DFT results

Within DFT (PBEsol), W2BSi (P-6m2) is found to have a phonon-limited resistivity at 300 K of 38.1 μΩ cm.
Within DFT (PBEsol), AlNbC2 (P3m1) is found to have a phonon-limited resistivity at 300 K of 61.7 μΩ cm.
NiAs-type PtSn (P6_3/mmc) was studied in DFT (PBEsol), where its phonon-limited resistivity at 300 K equals 7.6 μΩ cm.
B1 yttrium monoselenide was studied in r2SCAN meta-GGA, where its phonon-limited resistivity at 300 K equals 43.7 μΩ cm.